Calculated properties

Zr<sub>2</sub>Ir (I4/mcm)
functional: r2SCAN+rVV10
volume per atom: 20.1 Å³/atom

LiCaP (Pnma)
functional: DFT-HSE06
theoretical minimum direct band gap: 2.03 eV